{"formula": "a-SiO2 with 4.1 F atoms/nm²", "case": "etch step (*O)SiF3 + CF2(g) → SiF3-CF2-*O (CF2 inserting into the Si-O back bond; once the site has reacted with 1 HF), at a site with one Si that starts bonded to F at 1.56, F at 1.57, F at 1.57 and O at 1.61 Å, whose 1.61 Å bond breaks, 1.45 nm² cell", "xc": "rev-vdW-DF2//r2SCAN+rVV10", "remark": "not checked against measurements; one patch of a glass that a learned potential made; one site of one small amorphous model; the surface is metastable, as it has a lower form", "adsorption energy before reaction (negative if bound) [eV]": -0.14, "reaction energy (from the separated reactants to the product) [eV]": -1.00}